a Gd2SCl4(001) slab in C2/c (3.4 Å thick film) was studied in HISS, where its CBM depth below vacuum equals 2.88 eV.
Within HSE06+BSE, La4H11F in Cm (remark: doubtful) is found to have an E_b (lowest direct exciton) of 0.344 eV and a n(589 nm) with excitonic effects of 2.654.
Bi(Mo) (site 2 of 2) in TaMo3Se8 in Imm2 (1 out of 6) was studied in MS-PBEl (remark: doubtful: it includes the strain energy of another functional's geometry), where its energy of substitution equals 4.71 eV.
Ta3Nb3Co7 in R3m was studied in r²SCAN+SOC, where its average DOS within approximately ±0.4 eV of the Fermi level equals 1.138 states/eV per atom.
Within PBEsol, Ni3Sn2 in R-3m is found to have a single-crystal elastic constant C33 of 200.2 GPa, a single-crystal elastic constant C44 of 53.25 GPa, a polycrystalline Poisson's ratio ν (Hill average) of 0.305, a polycrystalline longitudinal elastic wave velocity v_l of 4.834 km s⁻¹, a transverse acoustic velocity v_T in polycrystalline form of 2.559 km s⁻¹ and a θ_D from elastic constants of 344.1 K.
a NiAg2Al5(11-20) slab in R3m (5.7 Å thick film) was studied in PBEsol (remark: doubtful: the cells may differ in a second way, such as a distortion that only some of them made, so their differences needn't come from the stated change), where its mean nearest-neighbour (NN) spacing equals 2.560 Å.
Within r²SCAN+D3(BJ)-ATM, Ga3Al3P4As2 in Cm is found to have a calculated largest eigenvalue gap in the neighborhood of the Fermi level of 1.733 eV and a calculated occupied-unoccupied gap of 1.733 eV.
CsTiTeSe in Cc was studied in r²SCAN, where its VRH shear modulus G equals 5.59 GPa, its polycrystalline Young's modulus (Hill) equals 14.66 GPa, its highest spin moment of any atom equals 0.882 μB, its formation energy referenced to the C2/c phases of CsTiTe2 and CsTiSe2 equals 3.381 meV per atom, its polycrystalline Poisson's ratio ν (Hill average) equals 0.312 and its polycrystalline longitudinal elastic wave velocity v_l equals 2.245 km s⁻¹.
Within LDA, a slab cut parallel to the (10-10) plane of ScZr2Zn6 (approximately 13 Å in thickness, {11-20}-oriented in the parent hexagonal frame, lithium in place of the outermost zinc) is found to have a work function of 3.52 eV.
The (110) surface of ScAg8 in I4/mmm (18.3 Å film) was studied in PBEsol, where its surface energy equals 1.05 J/m^2.
Within LDA, a Mn2Ge(001) slab in I4/mmm (18.4 Å thick film) (remark: doubtful: it includes the strain energy of another functional's geometry) is found to have a surface energy of 1.09 J/m^2.
Ni(Cr) in NaCrSe2 in P-3m1 (1 out of 9) was studied in r²SCAN+rVV10, where its energy of substitution equals 2.07 eV.